r2SCAN meta-GGA run on Sr5Ta2O10 [P21], (001) surface finished: surface energy = 0.87 J/m²
r²SCAN+rVV10 run on anhydrous lithium hydroxide [P4/nmm, No. 129], (001) slab finished: surface energy = 0.17 J/m²
r2SCAN meta-GGA run on cadmium pyrotantalate [Fd3̄m, No. 227], (100) slab (remark: may be polar) finished: surface energy = 1.54 J/m²
r2SCAN meta-GGA run on InZn₂AgTe₄ [I4̄2m, No. 121], (101) slab finished: surface energy = 0.36 J/m²
r2SCAN meta-GGA run on CdCu₂SiSeS₃ [Cm, No. 8], (010) slab finished: surface energy = 0.60 J/m²
r²SCAN+rVV10 run on MgCaF₄ [Cmc2₁, No. 36], (041) slab finished: surface energy = 0.78 J/m²
r2SCAN meta-GGA run on Al₂Ag₅Mg [I4/mmm, No. 139], (101) slab finished: surface energy = 0.95 J/m²
r2SCAN meta-GGA run on Al₅Ag₃Ba [Cmcm, No. 63], (113) slab finished: surface energy = 0.89 J/m²